| Formula | Symmetry | System | Method | Remark | Result |
|---|---|---|---|---|---|
| gaseous Ru(allyl)Br | - | name: (allyl)bromoruthenium | ωB97M-V//ωB97X-D3(BJ) | a ground state's spin is unsure | change in the cation's energy on relaxing from the neutral's geometry -0.34 eV |
| clean Si(001)-2x1 | - | reaction NH3(g) → NH2* + H* (dissociative adsorption) at the two atoms of one dimer (bare Ge and bare Ge), in-plane supercell area 2.36 nm² | r2SCAN+rVV10 | not checked against measurements | reaction energy (from the separated reactants to the product) -1.09 eV |
| face-centered cubic aluminium | - | single-crystalline, (111) top surface, in-plane current with I ⟂ [10-1], specularity parameter p = 0 at all surfaces | r2SCAN + a Boltzmann size-effect model | not checked against measurements | square-wire resistivity at 295 K (5 nm wide) 12.2 μΩ cm; square-wire resistivity at 295 K (10 nm wide) 7.17 μΩ cm; square-wire resistivity at 295 K (20 nm wide) 4.63 μΩ cm |
| 3C-carborundum | F-43m, No. 216 | V_Si defect, 3C, charge state -1, S = 3/2, approximately Td symmetry | r2SCAN on HSE06 geometries | - | net spin on all the C atoms 2.90 electrons; net spin on all the Si atoms 0.10 electrons |
| the gas-phase reaction TiCl3(NHMe) → TiCl3 + NHMe | - | - | a collision-limit estimate on r2SCAN-D4//PBE0-D3(BJ) | not checked against measurements | log10 of an upper bound on the high-pressure rate constant in s⁻¹ (200 °C) -17.0; log10 of an upper bound on the high-pressure rate constant in s⁻¹ (300 °C) -10.8; log10 of an upper bound on the high-pressure rate constant in s⁻¹ (400 °C) -6.5 |
| 211 MAX phase AlCTi2 | - | - | r2SCAN with spin–orbit coupling | not checked against measurements | Fermi surface area summed over both spins 18.5 Å⁻²; mean Fermi velocity 5.31 ×10⁵ m/s; density of states at the Fermi level 0.305 states/(eV atom) |
| cubic elemental silicon | Fd-3m, No. 227 | cleavage through a sheet of interstitial Cu in the (111) plane, 1.95 Cu atoms/nm² (1 per 4 primitive surface cells), charge-neutral supercell, cleaved between atomic layers 2.36 Å apart, Cu on the relaxed cleavage surface | r2SCAN | may depend on the slab's thickness; may be a surface state | depth of the highest filled level below the vacuum level (of the face with Cu) 4.90 eV |
| dissociation of adsorbed COH into adsorbed OH and adsorbed C on the Si-terminated (112) surface of tetragonal MoSi2 | - | - | rev-vdW-DF2 | this method missed its lab check | activation barrier from the adsorbed reactant 1.07 eV |
| monoclinic hafnium dioxide | - | Co_Hf defect, charge +2, spin 3/2, about C1 symmetry, nucleus: O with 3 Hf at 2.06 to 2.12 Å, 5.2 Å from the atom with the most spin | HSE06 | a lower, rearranged state exists; the ground state is unsure | principal ¹⁷O hyperfine value (smallest in size) 0.48 MHz; principal ¹⁷O hyperfine value (middle in size) 0.67 MHz; principal ¹⁷O hyperfine value (largest in size) -14.6 MHz; core-polarization part of the isotropic ¹⁷O hyperfine coupling 4.25 MHz |
| vanadium-doped 2H-MoS2 (P63/mmc) at a doping concentration of 2.3×10²¹ cm⁻³ (12.5% of Mo sites) | - | neutral dopants periodically arranged in the layered bulk, cell fixed to the undoped r2SCAN+rVV10 one, spin-orbit interaction omitted | TASK on r2SCAN+rVV10 geometries | the same calculation in HSE06 missed its lab check; the band edge that is followed isn't the host's outermost in this method | computed change in the band gap (undoped host with as many holes in jellium) 0.017 eV |
| non-crystalline Al2O3 with 7.2 surface OH groups per square nanometer | - | reaction OH* + imidazole → N2C3H3* + H2O, 1.11 nm² supercell, gas pressure 10 Pa | transition-state theory on ωB97M-V//r2SCAN+rVV10 | r2SCAN+rVV10 missed its lab check on sticking probabilities; one patch of a glass that a learned potential made; other bonds change too; the slab has a lower form | log10 of the net rate per site in s⁻¹, ignoring competing reactions (150 °C) -11.4; log10 of the net rate per site in s⁻¹, ignoring competing reactions (250 °C) -6.1; log10 of the net rate per site in s⁻¹, ignoring competing reactions (350 °C) -3.6; log10 of the net rate per site in s⁻¹, ignoring competing reactions (450 °C) -2.7 |
| unsupported (112) nanosheet comprising 8 cationic layers of t-Hf0.5Zr0.5O2 (P42/nmc) | - | 3.6 × 3.6 × 5.2 Å cell setting, Hf/Zr ordered in alternate layers, 3 O removed per 37 Å² of each surface and 2 F added per atom removed | PBEsol on r2SCAN+rVV10 geometries | not checked against measurements | energy of the crystal that it was cut from relative to the bulk monoclinic (P21/c) phase 106.6 meV per cation |
| MoO2Br2* + SiCl3* → MoO2Br* + SiBrCl3* on Mo3Si(110) (Si termination) | - | - | rev-vdW-DF2 | - | Mo-Br distance in the transition state (breaking bond) 3.33 Å; Br-Si distance in the transition state (forming bond) 3.02 Å; magnitude of the transition state's imaginary frequency (rigid slab) 22 cm-1; net Bader charge on the adsorbate in the transition state -2.79 e; zero-point correction to the forward barrier -0.01 eV |
| LuNiAl | P-62m | r2SCAN structure | HSE06 | - | product ρλ of resistivity and mean free path (constant mean free path, along a) 17.5 ×10⁻¹⁶ Ω m²; product ρλ of resistivity and mean free path (constant mean free path, along c) 7.31 ×10⁻¹⁶ Ω m²; product ρλ of resistivity and mean free path (constant mean free path, from the conductivity's mean over directions) 12.0 ×10⁻¹⁶ Ω m² |
| tetragonal (P42/nmc) ZrO2 with Mo on 6.25% of the cation sites and compensating vacancies on 3.12% of the cation sites | - | stress-free, one quasi-random Zr29Mo2O64 cell | r2SCAN+rVV10 | not checked against measurements; the tetragonal cell is distorted, and is tetragonal only on average | Hill bulk modulus 172 GPa; Hill shear modulus 62 GPa |
| gas-phase reaction AlH2(nPr) → AlH2 + nPr | - | - | a collision-limit estimate on ωB97M-V//PBE0-D3(BJ) | not checked against measurements | log10 of an upper bound on the high-pressure rate constant in s⁻¹ (200 °C) -18.1; log10 of an upper bound on the high-pressure rate constant in s⁻¹ (300 °C) -11.7; log10 of an upper bound on the high-pressure rate constant in s⁻¹ (400 °C) -7.2 |